First-principles data

1. InGa3P4 (P3m1, No. 156): r2SCAN meta-GGA a-axis length 3.920 Å, cell parameter along the c axis 12.98 Å, mass per unit volume 4.307 g/cm3, average nearest-neighbor distance 2.384 Å, shortest bond length from Ga to its first coordination sphere 2.355 Å, maximum first-shell Ga–neighbour separation r_max 2.392 Å
2. ZrTiAg (I4mm), +2% uniaxial strain along [100]: EAM (force field) strain energy 1.096 meV atom⁻¹, applied uniaxial stress (σ > 0 for tension) 0.802 GPa
3. La2PdCu3 (Pmm2): r2SCAN meta-GGA formation energy -0.39 eV atom⁻¹
4. K5Li3O4 (P-43m): GGA-PBEsol largest normal-mode wavenumber at the simulation cell's Brillouin-zone center 396.0 1/cm
5. AuLaO2 (P63/mmc, No. 194): r2SCAN meta-GGA mass per unit volume 9.550 g/cm3, average nearest-neighbor distance 2.483 Å, a-axis length 3.739 Å, cell parameter along the c axis 10.57 Å, average Au-site bond length (6 nearest neighbors) 2.644 Å
6. Na4LiI5 (R-3m, No. 166): EV93 average electron effective mass 0.31 mₑ
7. Na2AcYSe4 (P2/m, No. 10): r2SCAN meta-GGA harmonic mean of the directional hole effective masses 0.634 mₑ
8. Mg5Se2Te3 (R3m, No. 160): MACE-MPA-0+D3(BJ) (machine-learned potential) (remark: without LO-TO splitting) top zone-centre optical mode 300 1/cm